Simulation summary

Task: estimate the r2SCAN result for La3CoZn2 (space group Pnma).
Answer: volume 26 Å3/atom

Q: What does r²SCAN+rVV10 give for the 151Eu Mössbauer spectrum of EuZn2Sb2 (space group P-3m1)?
A: The Eu IS vs. EuF3 is -11.3 mm/s, the quadrupolar coupling constant at the Eu nucleus is 1.33 mm/s, the Eu-site Vzz is 1.05 ×10²¹ V/m² and the Eu quadrupolar asymmetry parameter ηQ is 0.00.

Q: What does r²SCAN+rVV10 give for La4AuAsS2 (space group P2/m)?
A: The imaginary dielectric function ε2 (interband only) at 3 eV is 4.9 and the imaginary dielectric function ε2 (interband only) at 5 eV is 6.5.

Q: What does r2SCAN give for Ni4IrPd3 (space group I4/mmm)?
A: The μ_Ni is 0.99 μB and the μ_Ir is 0.98 μB.

Q: What does r2SCAN give for TiP2 (space group I4/mcm)?
A: The spectral reflectance R(λ) at 450 nm is 47 %, the spectral reflectance R(λ) at 550 nm is 50 %, the spectral reflectance R(λ) at 633 nm is 48 % and the spectral reflectance R(λ) at 650 nm is 48 %.

Q: What does r²SCAN with spin–orbit coupling give for AgMn2InSe4 (space group I-42m)?
A: The magnetocrystalline anisotropy coefficient is -0.048 MJ/m³ and the magneto-crystalline anisotropy energy E_MCA is -0.031 meV per magnetic atom.

Q: What does r²SCAN+rVV10 give for MgAl2Se4 (space group P-42m)?
A: The first-order pressure coefficient of the electronic gap is 97.2 meV/GPa, the theoretical band gap volume deformation potential is -4.38 eV, the theoretical change in the smallest direct energy gap per unit volumetric strain is -4.26 eV and the hydrostatic bulk modulus is 45.0 GPa.

Q: What does GW (G0W0 from r²SCAN) give for ZnAlON (space group Pca21)?
A: The theoretical Eg (direct) is 4.35 eV, the quasiparticle renormalization factor Z at the VBM is 0.79, the Z(CBM) is 0.83, the bandgap calculated with spin–orbit coupling (SOC) is 4.35 eV and the theoretical minimum direct band gap with spin-orbit coupling is 4.35 eV.

Q: What does r²SCAN+rVV10 give for C9H16N2O6 (space group Cc)?
A: The energy separation between the two highest valence bands is 0.00 eV.

Q: What does r²SCAN+rVV10 give for As2Te2S (space group P-1)?
A: The single-crystal elastic constant C11 is 35.1 GPa, the single-crystal elastic constant C12 is 12.0 GPa, the single-crystal elastic constant C13 is 9.2 GPa, the single-crystal elastic constant C22 is 48.7 GPa, the single-crystal elastic constant C23 is 10.1 GPa and the single-crystal elastic constant C33 is 30.1 GPa.

Task: estimate the r2SCAN result for Ti6SiSb2 (space group P-62m).
Answer: σ_abs/V for a small spherical nanoparticle in water at λ = 400–700 nm 16 μm²/μm³ and σ_abs/V for a small spherical nanoparticle in water at λ = 700–1350 nm 3.8 μm²/μm³

Task: estimate the r2SCAN result for InTiS2 (space group C2/m).
Answer: imaginary dielectric function ε2 (interband only) at 0.5 eV 18, imaginary dielectric function ε2 (interband only) at 0.75 eV 25, imaginary dielectric function ε2 (interband only) at 1 eV 17, imaginary dielectric function ε2 (interband only) at 1.25 eV 15, imaginary dielectric function ε2 (interband only) at 1.5 eV 9.5 and imaginary dielectric function ε2 (interband only) at 2 eV 11

Task: estimate the r2SCAN result for Y3AgAu2 (space group P4/mmm).
Answer: unscreened plasma energy of the conduction electrons 5.12 eV, lowest bare plasma energy over all polarisations 4.89 eV, energy of the lowest-lying plasmon 11.82 eV, plasmonic quality factor −ε1/ε2 at 633 nm 0.71, solar absorptance of an opaque sample 38 % and T_vis of a 10 nm film 57 %

Task: estimate the r2SCAN result for SrRh6SiSb3 (space group P-6m2).
Answer: mean Bader charge on strontium atoms 1.34 e, mean Bader charge on rhodium atoms -0.46 e, mean Bader charge on silicon atoms 0.80 e and mean Bader charge on antimony atoms 0.21 e

Q: What does r2SCAN give for La6Ag5Sn (space group Immm)?
A: The imaginary dielectric function ε2 (interband only) at 0.5 eV is 76, the imaginary dielectric function ε2 (interband only) at 0.75 eV is 41, the imaginary dielectric function ε2 (interband only) at 1 eV is 26, the imaginary dielectric function ε2 (interband only) at 1.25 eV is 26, the imaginary dielectric function ε2 (interband only) at 1.5 eV is 20 and the imaginary dielectric function ε2 (interband only) at 2 eV is 13.

Task: estimate the r²SCAN+rVV10 result for Ba3TaP4 (space group Pnma).
Answer: minimum Ta–P interatomic distance 2.33 Å and minimum Ba–P interatomic distance 3.14 Å